DFT results

We ran HSE06 on the (110) surface plane of Mn2FePtNi2 [P4mm, no. 99] (thickness t = 3.8 Å) (remark: doubtful: it includes the strain energy of another functional's geometry) and found that its surface energy is 1.70 J/m².
When RbZnAuTe2 [Cmme, no. 67] is calculated with PBEsol+D3 (remark: doubtful: it includes the strain energy of another functional's geometry), the formation energy is -0.46 eV per atom.
We ran r²SCAN on Ca3Cu7Zn2 [R-3m, no. 166] and found that its elastic constant C33 is 134.8 GPa, its elastic constant C44 is 30.88 GPa, its Poisson's ratio (Hill average) is 0.357, its longitudinal speed of sound in a polycrystal is 4.388 km/s, its transverse speed of sound in a polycrystal is 2.067 km/s and its elastic Debye temperature is 273.4 K.
When the point defect Cu_i× in ScCu6O8 [Fm-3m, no. 225] (60-atom simulation cell) is calculated with r²SCAN, the density of states within about 0.4 eV of the Fermi level is 0.427 states/eV per atom.
We ran PBEsol+DMFT on Zr2TiSn2Se10 [P3m1, no. 156] and found that its largest lasting moment of a d shell in the paramagnet is 0.051 μB and its largest instantaneous moment of a d shell is 1.435 μB.
When the (010) surface plane of AgCu5 [Cmmm, no. 65] (thickness t = 5.5 Å) is calculated with EAM (force field), the surface energy is 1.48 J/m².
We ran r²SCAN on CsKMg2As2 [P4mm, no. 99] and found that its calculated band gap is 1.55 eV.
When the point defect Mg_Al× (site 1 of 3) in Mg5Al9 [R-3m, no. 166] (56-atom supercell, Mg-rich conditions) is calculated with PET-OMAD-S (machine-learned potential), the formation energy is 0.27 eV.
When ZrTiGe2O8 [I-4, no. 82] is calculated with rSCAN (remark: doubtful: it includes the strain energy of another functional's geometry), the formation energy is -2.62 eV per atom.
We ran LDA on the (100) surface plane of K2NaNbSe4 [I-42m, no. 121] (thickness t = 4.0 Å) and found that its electron affinity is 3.98 eV.
We ran r²SCAN on the point defect Ru_V in A15 trivanadium silicide (on 1 of 24 sublattice sites) and found that its density of states within about 0.4 eV of the Fermi level is 1.066 states/eV per atom.
When the (11-20) surface plane of IrCo2Ni [P-6m2, no. 187] (thickness t = 3.9 Å) is calculated with r²SCAN+rVV10, the net magnetic moment is 1.51 μB per atom.
We ran r²SCAN on CoPtF6 [R-3, no. 148] and found that its largest spin moment on one atom is 2.689 μB.
We ran v2-sregTM on the point defect Pb_Cu in Cu3Sn [P6_3/mmc, no. 194] (on 1 of 18 sublattice sites) and found that its density of states within about 0.4 eV of the Fermi level is 0.267 states/eV per atom.
When MgPb2SSe2 [P3m1, no. 156] is calculated with r²SCAN, the calculated widest gap near the Fermi level is 0.662 eV and the calculated gap between filled and empty levels is 0.662 eV.
When the (11-20) surface plane of FeCo2Ni4 [R3m, no. 160] (thickness t = 6.1 Å) is calculated with PBEsol, the density of states within about 0.2 eV of the Fermi level is 1.174 states/eV per atom, the spin polarisation near the Fermi level is -73.72 % and the largest spin moment on one atom is 2.971 μB.